Calculated properties

PET-OMat-S (machine-learned potential) gives a Vac_{V}[0] center (site 2 of 2) in VSb2Se4 (space group C2/m, #12) (28-atom supercell, referenced to the pure elements) (remark: doubtful: it includes the strain energy of another functional's geometry) a ΔE_f of 0.5 eV.